Compound & Space group & Case & experiment & Functional & Remark & Result \\
\hline
SrSnP & P4/nmm & (100) surface, 8.6 Å film & - & LDA & - & density of states within about 0.2 eV of the Fermi energy 0.351 states/eV per atom \\
Sc3AlGa2N6 & C2/m & - & - & GGA-PBE & doubtful: it includes the strain energy of another functional's geometry & formation energy referenced to the P4/mmm phases of ScAlN2 and ScGaN2 -2.170 meV atom⁻¹ \\
quartz (silica) & P3221 & (0001) surface plane, 12.7 Å thick film & bulk SiO2 (α-quartz, P3121): band gap = 8.9 eV & HSE06@PBE & - & calculated band gap 5.80 eV \\
tantalum disulfide & - & P at the S position in a sheet, substituted fraction x = 1/24 & - & RPBE & doubtful & density of states within about 0.4 eV of the Fermi energy 0.603 states/eV per atom \\
SnSeTe & P3m1 & (11-20) surface, 6.2 Å film & - & GGA-PBE & - & WF 4.74 eV \\
WTi3Si4 & Pmm2 & neutral Si-on-Ti antisite (site 3 of 3), under -0.5% of biaxial strain in the (001) plane ({10-10} on the underlying hexagonal axes), 32-atom cell, from the pure elements & - & GGA-PBE & - & energy of formation 2.11 eV \\
CsGaS2-mC16 & C2/c & - & - & GGA-PBEsol & doubtful: it includes the strain energy of another functional's geometry & heat of formation -1.19 eV per atom \\
BaSrCl4 & P4/mmm & neutral Ba vacancy, calculated in a cell of 24 atoms & - & GGA-PBEsol & - & total spin moment ms of the cell 1.92 Bohr magnetons; largest atomic spin magnetic moment 0.142 Bohr magnetons \\